| Formula | System | Theory | Remark | Arithmetic mean of the O-Ir ICOHP over added O atoms bonded to 2 Ir [eV] | Average covalent bond order ICOBI between O and Ir for newly added O bonded to 2 Ir |
|---|---|---|---|---|---|
| initially clean Ir(100) after adsorption of 13.6 O atoms per nm² | surface area of 1.18 nm² per cell | r²SCAN+rVV10 | from a provisional projection | -4.62 | 0.60 |